Simulation summary

We ran PBEsol (partly with r²SCAN force constants) + T-matrix and Boltzmann transport on an arsenic interstitial (As_i) in α-Al2O3 in R-3c (charge +3, no free-carrier scattering, 1e20 defects/cm³) (remark: the same calculation in r2SCAN missed its lab check on dopants that give free carriers; the defect's scattering is probably a little low) and found that its mean defect scattering rate of 2 THz phonons is 2.3 ns⁻¹, its mean defect scattering rate of 3 THz phonons is 15 ns⁻¹, its mean defect scattering rate of 4 THz phonons is 96 ns⁻¹, its mean defect scattering rate of 6 THz phonons is 370 ns⁻¹, its mean defect scattering rate of 8 THz phonons is 310 ns⁻¹ and its mean defect scattering rate of 12 THz phonons is 280 ns⁻¹.